With PET-OMAD-S (machine-learned potential), we obtain for TiRhAs (space group P-62m, hexagonal) an arithmetic mean of the Voigt and Reuss shear moduli of 67.61 GPa, a Hill Young's modulus EH of 180.5 GPa, an elastic modulus C11 of 271.2 GPa, an elastic modulus C12 of 140.1 GPa, an elastic modulus C13 of 143.0 GPa and an elastic modulus C33 of 247.6 GPa.
With AM05, we obtain for a neutral vacant Si site (Va_Si) (next to 4 Si, 2 Ta and 2 Ti) in ZrTiTa2Si8 (space group Amm2, orthorhombic) (supercell of 36 atoms) a mean density of states in a window of roughly ±0.4 eV centred on EF of 0.361 states/eV per atom.
With r²SCAN, we obtain for ZnSe (zinc monoselenide) (space group R3m, rhombohedral) a formation energy per atom of -0.84 eV per atom. Experiment gives ZnSe (F-43m) a formation enthalpy of -38 kcal/mol (298 K).
With GGA-PBEsol, we obtain for a Be atom occupying a Pt lattice site (Be_Pt) (site 3 of 3) in tetragonal Pt3Al (space group P4/mbm, tetragonal) (site fraction 1/24) a substitution energy of -0.25 eV.
Calculations on a BaSbAs(11-20) slab (space group P3m1, trigonal) (film 14.4 angstroms in thickness) with DFT-LDA yield a mean density of states in a window of roughly ±0.2 eV centred on EF of 0.445 states/eV per atom.
With PBEsol+DMFT, we obtain for a La2NiAgZn(010) slab (space group P21/m, monoclinic) (film 9.0 angstroms in thickness) a largest long-lived d-shell local moment in the paramagnetic state of 0.037 μ_B, a largest instantaneous d-electron local moment of 1.017 μ_B and a quasiparticle mass enhancement 1/Z of 1.037.
Calculations on a neutral vacant Pt site (Va_Pt) in a sheet of Pt3NiO8 (supercell of 36 atoms) with GGA-PBEsol (remark: doubtful: the moment doesn't fit the electron count, so bands are partly filled on this k-mesh) yield a total magnetic moment per cell of 1.534 μ_B and a maximum spin magnetic moment on a single atom of 0.140 μ_B.
Calculations on SrMg2P2O8 (space group P-3, trigonal) with GGA-PBEsol yield a conduction-band effective mass of 0.50 m_0.